## clean TiN(100), TiBr4 adsorbed, 1.16 nm² surface unit cell
r2SCAN+rVV10 results
shortest distance from the molecule's Ti to the surface's N: 1.96 Å
shortest distance from the molecule's Br to the surface's Ti: 2.66 Å
elongation of the molecule's most stretched Ti-Br bond on adsorption: 9 %
net Bader charge of the adsorbed molecule: -0.92 e